At the harmonic transition-state theory on r2SCAN+rVV10//rev-vdW-DF2 level, the reaction cyclo[CH(SiI2)CHCHCHCH]* → (Cp)* + SiI2* on Ni/Si-terminated NiSi(010) (axes b < a < c) (remark: the same calculation in rev-vdW-DF2 missed its lab check on barriers; a bond is so stretched that an adsorbate may be little more than its pieces; the barrier may be far too high, as the path may not begin at the reactant's lowest pose) shows a lg(k<sub>fwd</sub>/s⁻¹) at 200 °C of 1.6, a lg(k<sub>fwd</sub>/s⁻¹) at 300 °C of 3.6 and a lg(k<sub>fwd</sub>/s⁻¹) at 400 °C of 5.1. At the harmonic transition-state theory on rev-vdW-DF2 level, the reaction Ru(acac)3* → Ru(CH3C(O)CHC(CH2)O)(acac)2* + H* on Ru(0001) precovered with 5.0 CH3 per nm² (1.59 nm² cell, acac: acetylacetonate) (remark: this method missed its lab check on clean surfaces' barriers; may be too fast, as any rise to the separated fragments isn't counted) shows a lg(k<sub>fwd</sub>/s⁻¹) at 200 °C of 12.2, a lg(k<sub>fwd</sub>/s⁻¹) at 300 °C of 12.3 and a lg(k<sub>fwd</sub>/s⁻¹) at 400 °C of 12.5. At the harmonic transition-state theory on r2SCAN+rVV10//rev-vdW-DF2 level, the splitting of adsorbed H<sub>2</sub> into 2 adsorbed hydrogen atoms on the rhodium (111) surface carrying 7.9 NH species per square nanometer (cell cross-section 1.01 nm^2) (remark: the same calculation in rev-vdW-DF2 missed its lab check on clean surfaces' barriers; the layer rearranges into a higher form than its reference, and a lower one may exist; the slab's lower magnetic state isn't used) shows a lg(k<sub>fwd</sub>/s⁻¹) at 200 °C of 10.0, a lg(k<sub>fwd</sub>/s⁻¹) at 300 °C of 10.2, a lg(k<sub>fwd</sub>/s⁻¹) at 400 °C of 10.3, a lg(k<sub>rev</sub>/s⁻¹) at 300 °C, site-normalised, unit coverages of 9.4 and a log10(s<sub>r</sub>) at 300 °C, with s<sub>r</sub> the reactive sticking coefficient without blocking by the layer of -2.2. According to harmonic transition-state theory on RPBE//rev-vdW-DF2, the reaction Si2H6* → 2 SiH3* on Si-terminated C54-TiSi2(111) precovered with 15.4 F per nm² (cell cross-section 1.36 nm^2) (remark: the surface itself rearranges; the layer rearranges into a lower form than its reference; it may split as it lands; the layer has a lower arrangement that the search missed; counts from the reactant's rearranged layer; the top may be too high, as its layer is in a higher form than the reactant's; may include a further rebuilding of the surface; only an estimate, as no saddle converged; the reactant is unbound in this method, so this means little) has a lg(k<sub>fwd</sub>/s⁻¹) at 200 °C of -21.7, a lg(k<sub>fwd</sub>/s⁻¹) at 300 °C of -15.6 and a lg(k<sub>fwd</sub>/s⁻¹) at 400 °C of -11.3. According to harmonic transition-state theory on rev-vdW-DF2, SiH<sub>2</sub>I* ⟶ SiH<sub>2</sub>* + I* on the Si-terminated ZrSi<sub>2</sub>(021) surface (c < a < b) (remark: this method missed its lab check on barriers; a pose with a barely broken bond is lower) has a lg(k<sub>fwd</sub>/s⁻¹) at 200 °C of 11.7, a lg(k<sub>fwd</sub>/s⁻¹) at 300 °C of 12.0 and a lg(k<sub>fwd</sub>/s⁻¹) at 400 °C of 12.2. At the harmonic transition-state theory on r2SCAN+rVV10//rev-vdW-DF2 level, Ir(acac)3(a) + H(a) = Ir(acac)2(a) + Hacac(a) on Ir(100) (Hacac: acetylacetone (enol), acac: acetylacetonate) (remark: the same calculation in rev-vdW-DF2 missed its lab check on barriers; only an estimate, as no saddle converged) shows a base-10 logarithm of the per-site forward rate constant in s⁻¹ at 200 °C and unit coverages of -12.7, a base-10 logarithm of the per-site forward rate constant in s⁻¹ at 300 °C and unit coverages of -8.0, a base-10 logarithm of the per-site forward rate constant in s⁻¹ at 400 °C and unit coverages of -4.8 and a lg(k<sub>rev</sub>/s⁻¹) at 300 °C, site-normalised, unit coverages of -28.1. According to harmonic transition-state theory on RPBE//rev-vdW-DF2, the reaction Al(MeCp)Cl* → AlCl* + (MeCp)* on Al-terminated D023-ZrAl3(110) has a lg(k<sub>fwd</sub>/s⁻¹) at 200 °C of 8.0, a lg(k<sub>fwd</sub>/s⁻¹) at 300 °C of 8.8, a lg(k<sub>fwd</sub>/s⁻¹) at 400 °C of 9.4 and a lg(k<sub>rev</sub>/s⁻¹) at 300 °C, site-normalised, unit coverages of 8.4. At the harmonic transition-state theory on RPBE//rev-vdW-DF2 level, cleavage of iodine from surface-bound SiF<sub>3</sub>I, with SiF<sub>3</sub> and I both staying adsorbed, on Mo<sub>5</sub>Si<sub>3</sub>(110) terminated by silicon (remark: the reactant is unbound in this method, so this means little) shows a lg(k<sub>fwd</sub>/s⁻¹) at 200 °C of 9.7, a lg(k<sub>fwd</sub>/s⁻¹) at 300 °C of 10.2 and a lg(k<sub>fwd</sub>/s⁻¹) at 400 °C of 10.5. According to harmonic transition-state theory on RPBE//rev-vdW-DF2, Ni(CH<sub>2</sub>CHCH<sub>2</sub>)(ads) + H(ads) → Ni(ads) + CH<sub>3</sub>CHCH<sub>2</sub>(ads) on Al-terminated Ni<sub>2</sub>Al<sub>3</sub>(10-11) (remark: the surface itself rearranges; the saddle is only one stage's, and another may be higher; DFT didn't follow the whole path) has a base-10 logarithm of the per-site forward rate constant in s⁻¹ at 200 °C and unit coverages of -3.7, a base-10 logarithm of the per-site forward rate constant in s⁻¹ at 300 °C and unit coverages of -0.9 and a base-10 logarithm of the per-site forward rate constant in s⁻¹ at 400 °C and unit coverages of 1.0. At the harmonic transition-state theory on r2SCAN+rVV10//rev-vdW-DF2 level, the reaction AlH3(N(CH3)3)* → AlH2(N(CH3)3)* + H* on Al/Co-terminated CoAl(110) precovered with 3.3 PF3 per nm² (cell cross-section 0.91 nm^2) (remark: the same calculation in rev-vdW-DF2 missed its lab check on clean surfaces' barriers; the slab's lower magnetic state isn't used; may be too fast, as any rise to the separated fragments isn't counted) shows a lg(k<sub>fwd</sub>/s⁻¹) at 200 °C of 13.0, a lg(k<sub>fwd</sub>/s⁻¹) at 300 °C of 13.0, a lg(k<sub>fwd</sub>/s⁻¹) at 400 °C of 13.0 and a log10(s<sub>r</sub>) at 300 °C, with s<sub>r</sub> the reactive sticking coefficient without blocking by the layer of 0.0. At the harmonic transition-state theory on optB88-vdW//rev-vdW-DF2 level, TiBr<sub>4</sub>* dissociation to TiBr<sub>3</sub>* + Br* over Al-precovered, Al-terminated Al<sub>3</sub>Ti(110) (17.1 adatoms/nm²) (cell cross-section 1.4 nm^2) (remark: the same calculation in rev-vdW-DF2 missed its lab check on clean surfaces' barriers; DFT didn't follow the whole path; may be too fast, as any rise to the separated fragments isn't counted) shows a lg(k<sub>fwd</sub>/s⁻¹) at 200 °C of 11.9, a lg(k<sub>fwd</sub>/s⁻¹) at 300 °C of 12.0, a lg(k<sub>fwd</sub>/s⁻¹) at 400 °C of 12.0 and a log10 of the reaction probability per incident gas molecule at 300 °C of 0.0. According to harmonic transition-state theory on RPBE//rev-vdW-DF2, the reaction Cu(iPr-amd)* → Cu(CH3CH(CH2)NC(CH3)NCH(CH3)CH3)* + H* on Al-terminated θ-CuAl2(001) precovered with 0.5 iPr-amd per nm² (1.83 nm² cell, iPr-amd: N,N'-diisopropylacetamidinate) (remark: the surface itself rearranges; may be too fast, as any rise to the separated fragments isn't counted) has a lg(k<sub>fwd</sub>/s⁻¹) at 200 °C of -8.5, a lg(k<sub>fwd</sub>/s⁻¹) at 300 °C of -4.9, a lg(k<sub>fwd</sub>/s⁻¹) at 400 °C of -2.4 and a log10(s<sub>r</sub>) at 300 °C, with s<sub>r</sub> the reactive sticking coefficient without blocking by the layer of -1.9. According to harmonic transition-state theory on RPBE//rev-vdW-DF2, decomposition of adsorbed CH<sub>3</sub>N(CH)NH<sub>2</sub> to adsorbed CH<sub>3</sub>NCH and adsorbed NH<sub>2</sub> on the W(110) surface has a lg(k<sub>fwd</sub>/s⁻¹) at 200 °C of 10.9, a lg(k<sub>fwd</sub>/s⁻¹) at 300 °C of 11.4, a lg(k<sub>fwd</sub>/s⁻¹) at 400 °C of 11.7 and a lg(k<sub>rev</sub>/s⁻¹) at 300 °C, site-normalised, unit coverages of -11.1. According to harmonic transition-state theory on rev-vdW-DF2, the reaction Co(tmeda)Cl2* → CoCl2* + tmeda* on Si-terminated CoSi2(111) precovered with 2.7 N(CH3)2 per nm² (1.49 nm² cell, tmeda: tetramethylethylenediamine) (remark: this method missed its lab check on clean surfaces' barriers; a bond is so stretched that an adsorbate may be little more than its pieces; includes a transfer of charge that depends on the cell, and is probably overstated; DFT didn't follow the whole path; may be too fast, as any rise to the separated fragments isn't counted; further bonds break past the saddle) has a lg(k<sub>fwd</sub>/s⁻¹) at 200 °C of 7.5, a lg(k<sub>fwd</sub>/s⁻¹) at 300 °C of 8.8 and a lg(k<sub>fwd</sub>/s⁻¹) at 400 °C of 9.7. According to harmonic transition-state theory on r2SCAN+rVV10//rev-vdW-DF2, Al(CH<sub>3</sub>)<sub>3</sub>* dissociation into Al(CH<sub>3</sub>)<sub>2</sub>* and CH<sub>3</sub>* on Mo(321) with 3.6 preadsorbed N(CH<sub>3</sub>)<sub>2</sub> per nm² (cell cross-section 1.11 nm^2) (remark: the same calculation in rev-vdW-DF2 missed its lab check on clean surfaces' barriers; the layer rearranges into a higher form than its reference, and a lower one may exist; an adsorbed state may be short-lived; it may split as it lands; may be too fast, as any rise to the separated fragments isn't counted) has a lg(k<sub>fwd</sub>/s⁻¹) at 200 °C of 12.4, a lg(k<sub>fwd</sub>/s⁻¹) at 300 °C of 12.5 and a lg(k<sub>fwd</sub>/s⁻¹) at 400 °C of 12.6. At the harmonic transition-state theory on r2SCAN+rVV10//rev-vdW-DF2 level, the reaction CH2C(C)CC* → CHC(C)CC* + H* on Al/Ru-terminated RuAl(110) (remark: the same calculation in rev-vdW-DF2 missed its lab check on barriers; the slab's lower magnetic state isn't used) shows a lg(k<sub>fwd</sub>/s⁻¹) at 200 °C of 3.2, a lg(k<sub>fwd</sub>/s⁻¹) at 300 °C of 4.9, a lg(k<sub>fwd</sub>/s⁻¹) at 400 °C of 6.1 and a lg(k<sub>rev</sub>/s⁻¹) at 300 °C, site-normalised, unit coverages of 8.5.